Computed values

| compound | system | theory | remark | thermodynamic transition level ε(+1/0) referenced to the valence band maximum of monoclinic HfO2 [eV] | (+1/0) charge-state transition energy measured downward from the bottom of the monoclinic HfO2 conduction band [eV] | thermodynamic charge-state transition energy (+1/0) measured from the valence band top of amorphous SiO2 [eV] | CTL (+1/0) depth below the a-SiO2 CBM [eV] |
|---|---|---|---|---|---|---|---|
| Si on Hf's site near the interface of monoclinic HfO2(001) on amorphous SiO2 | 3.9 Å from interface 1 on the m-HfO2 side, 7-fold O-coordinated site | HSE06 | one site in one model; a metastable level; includes a wider rearrangement of the stack; this method missed its lab check | 1.43 | 4.25 | 1.99 | 5.49 |